First-principles data

| Formula | Space group | System | Theory | Remark | Result |
|---|---|---|---|---|---|
| Pb2ZrTiO6 | R3m | point defect Zn_Zr | r²SCAN | this charge state isn't settled | Bader charge of the Zn atom in charge state -2 1.36 e |
| initially clean AlN(10-10) after adsorption of 6.5 H atoms per nm² | - | 0.93 nm² cell | rev-vdW-DF2//r2SCAN+rVV10 | - | shift of the vacuum level from the unmodified surface, relative to the potential deep in the slab 0.55 eV |
| H2 adsorbed on Si-terminated CoSi2(111) precovered with 2.0 Co(Cp) per nm² | - | 1.49 nm² cell | rev-vdW-DF2 | - | d_H–H of the adsorbed species 0.76 Å |
| ZnInGaO4 | R3m | point defect Se_O, on the 3a site with 1 Ga + 3 Zn neighbours at a mean 1.98 Å | r²SCAN | - | Se–Zn nearest-neighbour bond length for charge 0 2.31 Å; Se off-site displacement, q = 0 0.26 Å |
| reaction CH2C(O)CC(C)O* + O* → CHC(O)CC(C)O* + OH* on the Mo(321) surface | - | - | r2SCAN+rVV10//rev-vdW-DF2 | the same calculation in rev-vdW-DF2 missed its lab check | ΔE‡ from the separately adsorbed reactants 1.22 eV |
| O-precovered Ru(0001) (0.25 ML, hcp sites, 2×2) | - | surface Ru atom (bonded to H and 9 Ru; 1.2 Å below the adsorbate-free surface's top heavy atom; one of 2 alike) beside intact adsorbed 3-hexyne, coverage 0.99 per nm² | r2SCAN ΔSCF on r2SCAN+rVV10 geometries | its lab check passed, but had no case like this | Ru 3d5/2 core-electron binding energy (CEBE) from E_F on a scale anchored to one measured line 279.53 eV; Ru 3d5/2 chemical shift referenced to the substrate's own Ru 3d5/2 line -0.46 eV; Ru 3d5/2 initial-state shift vs. the substrate line -0.41 eV; final-state contribution to the Ru 3d5/2 core-level shift relative to the substrate peak -0.05 eV |
| gas-phase reaction Mo(NEtMe)5 → Mo(NHMe)(NEtMe)4 + C2H4 | - | - | transition-state theory on ωB97M(2)//PBE0-D3(BJ) | not checked against measurements | lg(k∞/s⁻¹) at T = 200 °C -17.0; lg(k∞/s⁻¹) at T = 300 °C -11.8; lg(k∞/s⁻¹) at T = 400 °C -8.1 |
| amorphous InGaZnO_x (In/Ga/Zn molar ratio 1/2/1) | - | Zn atom (bonded to 3 O and 1 H; to 4 O without the defect; 1.71 Å from the defect) at an O vacancy holding one H (charge +1; as H on metal; the missing O was bonded to 1 Ga and 3 Zn; nearest metals Zn at 1.7 Å, Zn at 1.9 Å, Zn at 2.1 Å, Ga at 2.7 Å and In at 3.5 Å) | HSE06 on r2SCAN geometries | such values missed their lab check; a learned potential made the glass | ⁶⁷Zn C_Q 24.5 MHz |
| a stack of MoS2, MoS2 and WS2 (bottom to top) in AbA BcB AbA stacking | - | sites lettered from the bottom, anions in capitals, strained to a common lattice | HSE06 on r2SCAN+rVV10 geometries | not checked against measurements | VBM at Γ relative to the vacuum level above -5.722 eV; layer-projected weight of the valence band maximum (VBM) on layer 1 from the bottom 13 %; layer-projected weight of the valence band maximum (VBM) on layer 2 from the bottom 53 %; layer-projected weight of the valence band maximum (VBM) on layer 3 from the bottom 34 %; CB edge position (K point) vs. top vacuum level -4.197 eV; proportion of the conduction-band-edge state localised in layer 1 from the bottom 100 % |
| Cl at the Σ3 symmetric tilt boundary with (111) boundary plane and [1-10] tilt axis in fcc Cu | - | substituting for Cu 2.1 Å from the boundary plane, one solute atom per 0.66 nm² | r²SCAN | this method missed its lab check | ΔE_seg (bulk Cu substitutional reference, negative = exothermic segregation) 0.01 eV |
| C49 ZrSi2 | - | (110) top surface, current in that plane and perpendicular to [001], single crystal with fully diffuse surfaces | r2SCAN + a Boltzmann size-effect model | not checked against measurements; its bulk resistivity comes from a calculation that missed its lab check | thin-film resistivity at 295 K and 5 nm thickness 71.2 micro-ohm cm; thin-film resistivity at 295 K and 10 nm thickness 52.9 micro-ohm cm; thin-film resistivity at 295 K and 20 nm thickness 42.7 micro-ohm cm |
| near-interface Si dangling bond (back bonds: 2 Si, 1 O) in Al2O3 on Si(001) | - | 0.6 Å into the Si from interface 2, the lower (001) face of Si against Al2O3, total charge 0, reaction: Si• + H2O → Si-OH + H | RPBE + transition-state theory with a kT/h prefactor | one path at one site in one model; a route with other bond changes is lower; the released atom ends up bonded, not free; not checked against measurements | log10 k_f (k_f in s⁻¹, ZPE-corrected) at 125 °C -2.2; log10 k_f (k_f in s⁻¹, ZPE-corrected) at 400 °C 4.2 |